Y2Al2C3 [C2/m, No. 12] by DFT-r2SCAN → bulk elastic modulus 114 GPa